formula	space group	system	functional	result
PtCoO2	R-3m	(11-20) surface, 4.3 Å film	rev-vdW-DF2	density of states within about 0.2 eV of the Fermi energy 0.880 states/eV per atom
CNNbZr	R3m	neutral zirconium vacancy, 28-atom cell, from the pure elements	DFT (LDA)	E_f 4.79 eV